Computed values

AgAlSiO4 (I-4, No. 82) / r²SCAN / static k value: 6.1
Sr2MnWO6 (P21/c, No. 14) / r2SCAN+U / r.m.s. amplitude of vibration of tungsten parallel to the a axis at 298 K: 0.059 Å / root-mean-square displacement of tungsten atoms along b at 298 K: 0.060 Å / rms thermal displacement of W atoms parallel to c at 298 K: 0.061 Å / r.m.s. amplitude of vibration of oxygen parallel to the a axis at 298 K: 0.091 Å / root-mean-square displacement of oxygen atoms along b at 298 K: 0.097 Å / rms thermal displacement of O atoms parallel to c at 298 K: 0.094 Å